## interstitial H in amorphous In-W oxide (In:W = 5:1), 165-atom sample no. 2
r²SCAN results
remark: a learned potential made the glass; not checked against measurements; the RPA puts such levels lower in energy
+1/-1 charge-state transition level measured downward from the CBM (each charge at its preferred site, non-hydride configurations excluded at -1): -0.90 eV
depth of the thermodynamic transition level ε(+1/-1) below the CBM, using the most stable site for each charge: -0.52 eV

## interstitial O₂ molecule in a-GaZnO with Ga:Zn = 1:1, adjacent to a void, where the 0 charge state is a spin-triplet O₂ molecule with one O coordinated to Zn at 2.36 Å and the other to no cation
HSE06 (relaxed in HSE06) results
remark: a learned potential made the glass; not checked against measurements, and a related check on crystals missed; one site in one model
(0/2-) transition level below the conduction band: 0.95 eV
(0/-) acceptor level below the conduction band: 1.08 eV
(-/2-) double acceptor level below the conduction band: 0.82 eV

## O_i in a-In-Ga-Zn-O (In:Ga:Zn = 1:2:1), at a site where it rests at charge 0 as a peroxide ion, with O bonded to In at 2.11 Å, Zn at 2.11 Å, and O bonded to Ga at 1.85 Å, In at 2.32 Å
HSE06 (relaxed in HSE06) results
remark: a learned potential made the glass; not checked against measurements, and a related check on crystals missed; one site in one model
(0/-) acceptor level below the conduction band: 1.24 eV
(0/-) acceptor level above the valence band: 1.68 eV
(-/2-) double acceptor level above the valence band: 1.38 eV

## H_i in a-In-Sn-Zn-O (In:Sn:Zn = 1:1:1), independent structural model 2 with 150 atoms
DD-PBE0 results
remark: a learned potential made the glass; not checked against measurements
+1/-1 charge-state transition level measured downward from the CBM (each charge at its preferred site, non-hydride configurations excluded at -1): -0.93 eV
depth of the thermodynamic transition level ε(+1/-1) below the CBM, using the most stable site for each charge: -0.43 eV

## amorphous indium zinc oxide (In:Zn = 5:1 in atomic ratio) with interstitial oxygen, where, in charge state 0, a peroxide bond joins an O lying 2.26 and 2.33 Å from two In atoms to an O lying 2.06 Å from Zn and 2.29 and 2.36 Å from two In atoms
HSE06 results
remark: a learned potential made the glass; not checked against measurements, and a related check on crystals missed; the RPA puts such levels lower in energy; one site in one model; includes a lasting rearrangement of the glass
(0/2-) transition level below the conduction band: 0.49 eV

## rhombohedral AlF₃, Ruᵢ defect
r2SCAN with HSE06 band edges results
remark: a lower state may be missing; less sure for a partly filled d or f shell; the host's gap may be too narrow
(-/2-) double acceptor level below the conduction band: 0.88 eV

## interstitial O₂ molecule in a-GaZnO with Ga:Zn = 5:1, averaged over sites bordering voids
HSE06 results
remark: a learned potential made the glass; not checked against measurements, and a related check on crystals missed
(0/2-) transition level below the conduction band: 1.00 eV
(0/-) acceptor level below the conduction band: 1.12 eV
(-/2-) double acceptor level below the conduction band: 0.89 eV

## low-density amorphous InGaZnO₄ (4.75 g/cm³) with one O atom replaced by F, nearest neighbors of the original O atom: Ga (1.88 Å), In (2.10 Å), In (2.22 Å), Zn (2.47 Å)
HSE06 (relaxed in HSE06) results
remark: a learned potential made the glass; not checked against measurements; one site in one model; may include the glass's own relaxation; includes a lasting rearrangement of the glass; a lower form of another sort isn't counted
(+/-) transition level below the conduction band: -0.06 eV

## single N-for-O substitution in an amorphous oxide with cation composition In:Ga:Zn = 1:1:4, oxygen site, original nearest neighbors: Ga 1.83 Å, Zn 1.98 Å, In 2.05 Å
HSE06 results
remark: a learned potential made the glass; not checked against measurements, and a related check on crystals missed; the RPA puts such levels lower in energy; one site in one model; includes a lasting rearrangement of the glass
(+/-) transition level below the conduction band: 0.30 eV

## amorphous indium tin oxide (In:Sn = 5:1 in atomic ratio) with interstitial hydrogen, independent structural model 1 with 155 atoms
HSE06 results
remark: a learned potential made the glass; not checked against measurements; the RPA puts such levels lower in energy
+1/-1 charge-state transition level measured downward from the CBM (each charge at its preferred site, non-hydride configurations excluded at -1): -1.51 eV
depth of the thermodynamic transition level ε(+1/-1) below the CBM, using the most stable site for each charge: -1.21 eV

## Cl on N's site beside a vacancy of N in free-standing monolayer h-BN
r2SCAN+rVV10 results
remark: the conduction band edge is a weakly bound state; such values missed their lab check
(2+/+) double donor level below the conduction band: 7.04 eV
(+/0) donor level below the conduction band: 4.41 eV
(0/-) acceptor level below the conduction band: 2.04 eV

## oxygen vacancy in amorphous mixed In–Si oxide, metal ratio In:Si = 5:1, site-averaged value
HISS results
remark: a learned potential made the glass; not checked against measurements; leaves out sites that trap nothing, so probably too deep for the whole film; some of its traps are shallow in r2SCAN, and may ionise in a larger cell
(2+/0) transition level below the conduction band: -0.28 eV
depth of the ε(+2/0) transition level below the CBM, after any downhill hop at each charge: -0.47 eV
EC − ε(+2/0), both charge states at one site: -0.11 eV

## H_i in a-In-Al-Zn-O (In:Al:Zn = 3:1:2), independent structural model 6 with 154 atoms
r²SCAN results
remark: a learned potential made the glass; not checked against measurements; the RPA puts such levels lower in energy; the trap may ionise in a larger cell
depth of the thermodynamic transition level ε(+1/-1) below the CBM, using the most stable site for each charge: -0.66 eV

## oxygen interstitial (O_i) in amorphous In₂O₃, at a site where it rests at charge 0 as a peroxide ion, with O bonded to In at 2.20 Å, In at 2.49 Å, In at 2.58 Å, In at 2.65 Å, and O bonded to In at 2.21 Å, In at 2.27 Å, In at 2.31 Å
HSE06 (relaxed in HSE06) results
remark: a learned potential made the glass; not checked against measurements, and a related check on crystals missed; one site in one model; a lower form of another sort isn't counted
(0/-) acceptor level below the conduction band: -0.03 eV
(-/2-) double acceptor level below the conduction band: 1.16 eV
(0/-) acceptor level above the valence band: 2.04 eV
(-/2-) double acceptor level above the valence band: 0.85 eV

## 2H-MoS₂ [P6₃/mmc], Ruᵢ defect
HSE06 results
remark: a lower state may be missing; less sure for a partly filled d or f shell; a charge may not be stable; this method missed its lab check
(-/2-) double acceptor level below the conduction band: 0.08 eV

## F on O's site in amorphous In-Ga-Zn oxide (In:Ga:Zn = 3:1:2), at an O site originally bonded to Zn at 1.94 Å, Ga at 1.95 Å, Zn at 2.06 Å, In at 2.24 Å
r²SCAN results
remark: a learned potential made the glass; not checked against measurements; one site in one model; one of its charges may have a lower form; may include the glass's own relaxation; includes a lasting rearrangement of the glass; in a larger cell the conduction band may take its electrons
(+/-) transition level below the conduction band: -2.02 eV